Simulation summary

We ran r2SCAN meta-GGA on a Zn atom (bonded to 3 O; 3.14 Å from the defect) at an O vacancy (charge +2; the missing O was bonded to 2 Ga and 1 Zn; nearest metals Zn at 2.8 Å, Ga at 3.0 Å, Ga at 3.1 Å, Ga at 3.1 Å and Zn at 3.1 Å) in amorphous InGaZnO4 of low density (5.24 g/cm³) (remark: not checked against measurements; a learned potential made the glass; includes a lasting rearrangement of the glass; without the cell's charged background, about 0.2 eV higher per unit of positive charge; with the core hole its sign may differ) and found that its initial-state Zn 1s binding-energy shift (relative to its element's mean in the defect-free film) is 0.90 eV and its initial-state Zn 1s binding-energy shift (relative to the same atom without the defect) is 0.12 eV.
We ran r2SCAN meta-GGA on a Zn atom (bonded to 4 O; 3.17 Å from the defect) at an O vacancy (charge +2; the missing O was bonded to 2 In and 2 Zn; nearest metals In at 1.6 Å, Zn at 2.8 Å, In at 2.8 Å, Zn at 3.2 Å and Zn at 3.2 Å) in a-In-Zn-O (cation ratio In:Zn = 1:3) (remark: not checked against measurements; a learned potential made the glass; includes a lasting rearrangement of the glass; without the cell's charged background, about 0.2 eV higher per unit of positive charge; with the core hole its sign may differ) and found that its initial-state Zn 1s binding-energy shift (relative to its element's mean in the defect-free film) is 0.30 eV and its initial-state Zn 1s binding-energy shift (relative to the same atom without the defect) is 0.15 eV.
When a Zn atom (bonded to 4 O and 1 H; to 4 O without the defect; 1.80 Å from the defect) at interstitial H (charge -1; as H on metal; nearest metals Zn at 1.7 Å, Zn at 1.8 Å, Zn at 2.7 Å, Zn at 3.1 Å and Zn at 3.2 Å) in a-In–Ga–Zn–O with cation ratio In:Ga:Zn = 5:1:6 is calculated with r2SCAN meta-GGA (remark: not checked against measurements; a learned potential made the glass; usually not the lowest form at this charge; without the cell's charged background, about 0.2 eV higher per unit of positive charge; with the core hole its sign may differ), the initial-state Zn 1s binding-energy shift (relative to its element's mean in the defect-free film) is 0.39 eV and the initial-state Zn 1s binding-energy shift (relative to the same atom without the defect) is 0.10 eV.
We ran r2SCAN meta-GGA on a Zn atom (bonded to 4 O; 3.96 Å from the defect) at interstitial H (charge -1; as H on metal; nearest metals Ga at 1.5 Å, In at 2.3 Å, Zn at 2.5 Å, Zn at 2.5 Å and Zn at 3.1 Å) in amorphous In-Ga-Zn oxide (In:Ga:Zn = 1:1:4) (remark: not checked against measurements; a learned potential made the glass; usually not the lowest form at this charge; includes a lasting rearrangement of the glass; without the cell's charged background, about 0.2 eV higher per unit of positive charge; with the core hole its sign may differ) and found that its initial-state Zn 1s binding-energy shift (relative to its element's mean in the defect-free film) is -0.08 eV and its initial-state Zn 1s binding-energy shift (relative to the same atom without the defect) is 0.25 eV.